DFT results

We ran SevenNet-l3i5 (machine-learned potential) on Mg5ZnO6 (C2/m) and found that its V/N is 9.7 Å³ per atom. When VTaO4 (P-4m2) is calculated with r2SCAN, the max. atomic spin moment m_s is 1.875 Bohr magnetons. We ran PBEsol on InBBi2 (R3m) and found that its V/N is 26.4 Å³ per atom. We ran PBEsol on trigonal Pb2CGe (P3m1) and found that its formation enthalpy is 1.04 eV/atom.